1. clean Si(111)-2×2 with adatoms, reaction GeH3CH3(g) → GeH2CH3* + H* (dissociative adsorption; GeH2CH3 goes to the Si rest atom and H to the Si adatom) at an adatom and the nearest rest atom (bare Si and bare Si), 1.54 nm² cell: r2SCAN+rVV10 length of the newly formed Ge-Si bond in the product 2.39 Å, length of the newly formed H-Si bond in the product 1.50 Å